According to r²SCAN-L, Lu$_2$Se$_3$ [C2/c, no. 15] has an energy relative to the R-3c structure of -3.82 meV/atom.